DFT results

| Compound | Symmetry | System | Functional | Remark | Result |
|---|---|---|---|---|---|
| (0001) surface of β-Si$_3$N$_4$ with 6.0 NH$_2$ nm⁻² and 6.0 NH nm⁻² | - | etch step (*N)2SiF2 + HF(g) → (*N)SiF3 + *NH (HF breaking the Si-N back bond; once the site has reacted with 1 HF; the site also has a dative bond to *NH2), 1.50 nm² cell | RPBE//r²SCAN+rVV10 | not checked against measurements | energy of adsorption before the reaction step (negative if bound) -0.55 eV; reaction energy with the separated reactants as the zero of energy -0.46 eV |
| shorted metal/ferroelectric/metal capacitor with a tetragonal PbTiO$_3$ (001) film (space group P4mm) between a SrO-ended SrRuO$_3$(001) bottom contact and an Au(001) top contact | - | 17 cation planes thick, ending in TiO2, cubic perovskite SrRuO3 and fcc Au strained to fit the film, abrupt single-domain model, polarized away from the top interface, planes counted from the interface that the polarization points away from | r²SCAN+rVV10 | not checked against measurements; the top electrode is strained by up to 5.7% | mean Bader charge per cation in cation plane 1 2.26 e; mean Bader charge per cation in cation plane 2 1.44 e; mean Bader charge per cation in cation plane 3 2.32 e; mean Bader charge per cation in cation plane 4 1.43 e; mean Bader charge per cation in cation plane 5 2.32 e; mean Bader charge per cation in cation plane 6 1.44 e |
| a-In-Zn-O (cation ratio In:Zn = 1:1) | - | In atom (with a share of the trapped electrons; neighbours O at 2.13, 2.14, 2.15 and 2.45 Å; nearest metal Zn at 2.76 Å; 1.9 Å from the defect) at an O vacancy (charge 0; the missing O was bonded to 1 In and 2 Zn; nearest metals Zn at 1.4 Å, Zn at 1.7 Å, In at 1.9 Å, Zn at 3.4 Å and Zn at 3.5 Å) | r2SCAN | such values missed their lab check, which had only other elements; a learned potential made the glass | ¹¹⁵In NQCC (C_Q) 87 MHz; quadrupolar asymmetry parameter η$_Q$ 0.67 |
| amorphous In-Ga-Zn-O (In:Ga:Zn = 1:1:2) | - | metal atom (of those within 4 Å) whose 1s level changes most at an O vacancy (charge +2) | LAK on r²SCAN geometries | such values missed their lab check; a learned potential made the glass; some sites include a lasting rearrangement of the glass | absolute ⁶⁷Zn C_Q (mean of 22 sites where that metal is Zn) 49.0 MHz; smallest absolute ⁶⁷Zn quadrupole coupling constant C_Q among 22 sites occupied by Zn 15.7 MHz; max abs(C_Q) of ⁶⁷Zn over 22 sites where the atom is Zn 62.3 MHz; variability (1 SD) in the magnitude of the ⁶⁷Zn QCC (C_Q) across 22 Zn-occupied sites 10.8 MHz; size of the quadrupole coupling C_Q of ⁶⁷Zn, mean over the 18 sites where it's bonded to 3 O 53.1 MHz; size of the quadrupole coupling C_Q of ⁶⁷Zn, mean over the 3 sites where it's bonded to 4 O 35.6 MHz |
| gaseous CrO2H(NMe2) | - | name: (dimethylamido)hydridodioxochromium | ωB97X-D3(BJ) | - | θ_O-Cr-O 117 degrees |
| o-HfO$_2$ | Pca2$_1$, No. 29 | lutetium incorporated on the hafnium sublattice, charge 0, spin 1/2, about C1 symmetry, nucleus: Lu with 7 O at 2.13 to 2.43 Å, part of the defect, 4.66 Å from the atom with the most spin | r²SCAN on HSE06 geometries | a lower, rearranged state exists; the defect's images may have set the spin's place; the electron may be partly the host's own; the isotropic part lacks core polarization | isotropic hyperfine constant a$_{iso}$ of lutetium-175 3.52 MHz; anisotropic ¹⁷⁵Lu hyperfine constant b (A∥ = a + 2b) 12.0 MHz |
| reaction N2H4* → 2 NH2* on Rh(211) precovered with 1.7 hfac per nm² | - | 1.78 nm² cell, hfac: hexafluoroacetylacetonate | harmonic transition-state theory on RPBE//rev-vdW-DF2 | the layer has a lower arrangement that the search missed; the search may have missed a lower arrangement of the layer; any barrier to entering the layer is left out | base-10 logarithm of the reaction probability per incident gas molecule at 300 °C, if not blocked by the layer 0.0 |
| wz-GaN:Mg,Zr with 8.33% Mg and 8.33% Zr as percentages of all cation sites | - | (0001) film at -2% biaxial strain, one quasi-random Ga40Mg4Zr4N48 cell, uniform polarization reversal through the layered hexagonal structure | PBEsol | not checked against measurements | energy barrier to polarisation reversal, ΔE$_b$ 516.4 meV per formula unit; energy of the switched state relative to the initial state, with the dopant sites unchanged 4.0 meV per formula unit; half the switched polarization along c 135.0 μC/cm² |
| Nb$_3$Al | Pm-3n, No. 223 | O at a vacancy of Nb near Nb on Al's site | r2SCAN | the lattice has imaginary phonons in one or more functionals; may depend on the cell's size | displacement of the O atom from the nearest ideal Nb lattice site 1.58 Å |
| amorphous In-Ga-Zn oxide (In:Ga:Zn = 1:3:2) | - | O atom (neighbours Ga at 1.86 Å (which has 4 O), Ga at 1.90 Å (4 O), Zn at 2.08 Å (5 O); 2.82 Å from the defect) at an O vacancy holding one H (charge +1; as H on metal; the missing O was bonded to 2 Ga and 1 Zn; nearest metals Ga at 1.8 Å, Zn at 2.0 Å, Ga at 2.8 Å, Zn at 3.3 Å and Ga at 3.5 Å) | r2SCAN | such values missed their lab check; a learned potential made the glass; includes a lasting rearrangement of the glass | ¹⁷O quadrupolar coupling constant C_Q 5.99 MHz; quadrupolar asymmetry parameter η$_Q$ 0.38 |
| transition state for gas-phase ligand exchange between SiHCl$_3$ and BBr$_3$ to give SiBrCl$_3$ and BHBr$_2$ | - | singlet path | ωB97X-D3(BJ) | - | B···H separation in the nascent bond 1.28 Å; B–H Mayer bond order (forming bond) 0.50 |
| Ge(111), with one H on each top Ge atom | - | etch step (*Ge)GeH2F + HF(g) → *GeH + GeH2F2(g) (HF breaking the last Ge-Ge back bond), 1.25 nm² cell | HSE06-D3(BJ)//r²SCAN+rVV10 | not checked against measurements | energy change on adsorption of the intact reactant (negative if bound) -0.38 eV; reaction energy ΔE$_r$ (free reactants → free products) 0.15 eV; E(adsorbed products) − E(separated reactants) -0.01 eV; desorption energy E$_{des}$ of the volatile product 0.16 eV |